{"compound": "Ga3N2P", "space_group": "P3m1, No. 156", "system": "neutral vacancy on the gallium sublattice (next to 3 N), 24-atom supercell", "method": "r2SCAN+D3(BJ)", "density of states N(E) averaged over approximately E_F ± 0.4 eV [states/eV per atom]": 0.288}